At the r²SCAN+rVV10 level, a (11-1)-oriented surface of Mg2(CH2O2N)(BO3) [C2] (remark: may be polar) shows a surface energy per unit area of 1.0 J m-2.